DFT results

Formula	Symmetry	Case	Functional	me* [mₑ]
Bi2Te2Se	-	two-dimensional crystal, biaxial strain ε∥ = +1.6%	PBEsol	0.08
Cu4InGa3O8	P-3m1, trigonal	-	PBEsol	0.52